ordered HgSe0.25Te0.75 in P-4m2 was studied in MACE-MPA-0 (machine-learned potential), where its lowest optical phonon at the zone centre (negative if imaginary) equals 21.62 cm⁻¹.

ScInAlN3 in P4mm was studied in PET-OMat-S (machine-learned potential), where its lowest optical phonon at the zone centre (negative if imaginary) equals -202.8 cm⁻¹.

Within PET-OMAD-S+D3(BJ) (machine-learned potential), ordered W0.5Mo0.5Se2 in P-6m2 (+0.75% biaxial strain parallel to (0001)) is found to have a lowest optical phonon at the zone centre (negative if imaginary) of 31.70 cm⁻¹.

ilmenite-type CaSnO3 (+1% strain applied along the [0001] axis) was studied in PBEsol, where its lowest optical phonon at the zone centre (negative if imaginary) equals 150.5 cm⁻¹, its mean electronic relative permittivity equals 3.875, its long-wavelength refractive index (mean over directions) equals 1.969 and its birefringence (extraordinary less ordinary index) equals -0.088.

Ti2Ag in I4/mmm (lattice parameters set to Zr2Ag values) was studied in r2SCAN, where its lowest optical phonon at the zone centre (negative if imaginary) equals 70.54 cm⁻¹.

Within revPBE+D3(BJ), SrSn2As2 in R-3m ((0001) biaxial strain, ε∥ = +1.6%, ε⊥ = 0) is found to have a lowest optical phonon at the zone centre (negative if imaginary) of 66.31 cm⁻¹.

Al2NP in P-6m2 was studied in LDA, where its lowest optical phonon at the zone centre (negative if imaginary) equals -289.5 cm⁻¹.

Ga2AlAs3 in P3m1 (+1.5% biaxial strain in the (0001) plane) was studied in GFN1-xTB (tight binding), where its lowest optical phonon at the zone centre (negative if imaginary) equals 44.52 cm⁻¹.

ScPS4 in I-4 was studied in r2SCAN (remark: doubtful: it relaxed to a cell whose proportions differ from the given one's by over 8%), where its lowest optical phonon at the zone centre (negative if imaginary) equals 83.02 cm⁻¹.

CuPt-type In0.5Ga0.5As (-1% biaxial strain parallel to (0001)) was studied in PET-OMAD-S (machine-learned potential), where its lowest optical phonon at the zone centre (negative if imaginary) equals 41.66 cm⁻¹.

SrAl2HfO6 in R32 was studied in SevenNet-l3i5 (machine-learned potential), where its lowest optical phonon at the zone centre (negative if imaginary) equals -230.9 cm⁻¹.

CaLu2ZrCu4 in R-3m was studied in MACE-MPA-0 (machine-learned potential), where its lowest optical phonon at the zone centre (negative if imaginary) equals 63.97 cm⁻¹.

Au3CuBi4 in P2/m was studied in PET-MAD-S 1.6 (machine-learned potential), where its lowest optical phonon at the zone centre (negative if imaginary) equals 28.65 cm⁻¹.

Within PET-OMAD-S+D3(BJ) (machine-learned potential), MgCdZnSe3 in P3m1 is found to have a lowest optical phonon at the zone centre (negative if imaginary) of 19.68 cm⁻¹.

Within PET-MAD-S 1.6 (machine-learned potential), a free-standing 2D crystal of TaS2 (in-plane εxx = εyy = +1.5%) is found to have a lowest optical phonon at the zone centre (negative if imaginary) of 212.2 cm⁻¹.

Within PET-OMAD-S (machine-learned potential), TiMo in Cmmm is found to have a lowest optical phonon at the zone centre (negative if imaginary) of 175.2 cm⁻¹.